With r²SCAN+rVV10, we obtain for an isolated S adatom on Pt(100) an adatom–Pt bond length (shortest) at the lowest-barrier diffusion transition state of 2.19 Å, an elevation above the unadsorbed surface's outermost atom at the activated state of the easiest hop of 1.71 Å, a Bader charge at the saddle point of the lowest-barrier hop of -0.11 e and an absolute value of the Hirshfeld-projected spin moment on the adatom, easiest-hop TS of 0.00 Bohr magnetons.